Simulation summary

| Formula | Case | Method | Remark | Result |
|---|---|---|---|---|
| amorphous SiO2 surface model (OH coverage = 4.1 nm⁻²) | band of the antisymmetric N-C stretch of CH3 bonded to N (mixed with the rock of CH3 bonded to N; one mode per cell) at the reacting site after the step O-H* + SiMe3(NMe2) → O-SiMe2(NMe2)* + CH4, 1.5 nm² cell | r2SCAN+rVV10 | one small patch, and a learned potential made the glass; the product may have lower forms | average bond length for the stretching mode 1.473 Å |
| (2×1)-reconstructed Si(100) surface with each dimer atom capped by a single H | band of the antisymmetric C-H stretch of CH3 bonded to C (6 modes per cell) at the reacting site after the step Si-H* + Hf(NEtMe)4 → Si-Hf(NEtMe)3* + HNEtMe, 1.2 nm² cell | r2SCAN+rVV10 | the product may have lower forms | average bond length for the stretching mode 1.094 Å; interatomic force constant along the bond axis, from the Cartesian Hessian 29.7 eV/Å² |
| β-Si3N4(0001) with 6.0 NH2/nm² and 6.0 NH/nm² | band of the symmetric N-H stretch of weakly hydrogen-bonded NH2 bonded to Si (2 modes per cell) at the reacting site after the step Mo(CO)6 → Mo(CO)5* + CO, 1.5 nm² cell | rev-vdW-DF2 | the product may have lower forms | average bond length for the stretching mode 1.019 Å |